First-principles data

compound & space group & system & method & remark & result \\
\hline
HfO$_4$Zr & Pc, #7 & nitrogen-for-oxygen substitution complexed with a lanthanum-for-zirconium substitution, polar orthorhombic phase, Hf and Zr in alternate (001) planes, charge +1, spin 1/2, on the O site with 2 Hf and 2 Zr at a mean 2.19 Å, about C1 symmetry, nucleus: Zr with 6 O at 1.97 to 2.25 Å and 1 N at 2.17 Å, 2.17 Å from the atom with the most spin & HSE06 & the sign means little, as η is near 1 & ⁹¹Zr nuclear quadrupole coupling constant (NQCC) 40.0 MHz; asymmetry of the EFG tensor 0.97 \\
monoclinic ZrO2 & P21/c & Ca on Zr's site next to F on O's site, charge 0, spin 1/2, on the O site with 3 Zr at a mean 2.09 Å, about C1 symmetry, nucleus: Zr with 7 O at 2.04 to 2.35 Å, 2.06 Å from the atom with the most spin & HSE06 & this charge is never the stable one & ⁹¹Zr nuclear quadrupole coupling constant (NQCC) 25.3 MHz; asymmetry of the EFG tensor 0.38; ∫(ρ↑ − ρ↓) dV over the atom's Voronoi cell -0.018 electrons; spin-up minus spin-down s occupation in the atom's PAW sphere -0.003 electrons; spin-up minus spin-down p occupation in the atom's PAW sphere -0.001 electrons; integrated d spin density inside the atomic PAW sphere -0.013 electrons \\